PBE0-D3(BJ)//ωB97X-D3(BJ) run on gas-phase atomization of LaBr to La + Br (remark: not checked against measurements; includes a large, rough spin-orbit shift; a ground state's spin is unsure; an atom's spin-orbit lowering may be too small) finished: bond dissociation energy at 0 K = 4.46 eV
r2SCAN-D4//ωB97X-D3(BJ) run on the gas-phase dissociation thd → (CH3)3CC(O)CHCO + tBu, parent molecule: the neutral radical of the 2,2,6,6-tetramethyl-3,5-heptanedionato ligand (remark: not checked against measurements) finished: bond dissociation energy at 0 K = 0.70 eV
PBE0-D3(BJ)//ωB97X-D3(BJ) run on dissociation of CClBr2 into CClBr and Br in the gas phase (remark: not checked against measurements) finished: bond dissociation energy at 0 K = 2.49 eV
B2GP-PLYP-D3(BJ)//ωB97X-D3(BJ) run on gas-phase dissociation SnHMe2 → SnMe2 + H (remark: not checked against measurements) finished: bond dissociation energy at 0 K = 1.83 eV